First-principles data

| compound | case | functional | net atomic charge of palladium in the Hirshfeld scheme [e] |
|---|---|---|---|
| gaseous PdCp⁻ | singlet, rearranged, anion of: (cyclopentadienyl)palladium | ωB97X-D3(BJ) | -0.01 |